DFT (r2SCAN) gives Ga<sub>3</sub>Ni<sub>2</sub>Sr (Cmcm) a bare Drude plasma energy of 3.60 eV, a minimum unscreened plasma energy over polarizations of 3.37 eV, a position of the lowest plasmon resonance of 13.68 eV, a solar absorptance α<sub>s</sub> (opaque) of 45 %, a daylight transmission at 10 nm thickness of 30 % and a width of the energy range where the principal components of Re ε differ in sign of 0.00 eV. r2SCAN+rVV10 gives As<sub>4</sub>Ba<sub>3</sub>Pd<sub>2</sub> (C2/m) an ε<sub>1</sub> at 633 nm of 8.1 and an imaginary relative permittivity (2nk) at 633 nm of 13. DFT (r2SCAN) gives Ag4AuIn (Cmmm) an imaginary dielectric function ε<sub>2</sub> (interband only) at 3 eV of 4.1 and an imaginary dielectric function ε<sub>2</sub> (interband only) at 5 eV of 3.5. DFT (r2SCAN) gives ZrNb5C5 (C2/m) a minimum niobium–carbon bond distance d<sub>min</sub> of 2.12 Å and a minimum zirconium–carbon bond distance d<sub>min</sub> of 2.27 Å.